Within r²SCAN+rVV10, a surface O atom (bonded to 4 Ga; 1.6 Å below the adsorbate-free surface's top heavy atom) beside reacted AlMe3 (split into C2H6Al (on Ga and O) and CH3 (on Ga)) on pristine β-Ga2O3(010) (surface coverage 0.73 nm⁻²) (remark: the surface is metastable, as it has a lower form; other products may be lower) is found to have a shortest O-Ga bond distance of 1.91 Å and an O-Ga bond length (max) of 2.22 Å.